Calculated properties

diamond cubic Si, germanium-nitrogen pair (Ge_{Si}–Nᵢ), charge state -1, C1 symmetry by HSE06 at r2SCAN's lattice → mean bond length d_N–Si from the defect N to its 2 nearest Si atoms (64-atom host supercell, 1×1×1 k-mesh) 1.643 Å
Si2N2O (Cmc21), N on O's site next to a vacancy of O, charge +1, Cs symmetry by RPBE at r2SCAN's lattice (remark: the structure may be metastable in r2SCAN) → interatomic distance d_N–Si from the defect N, averaged over 2 adjacent Si atoms 1.625 Å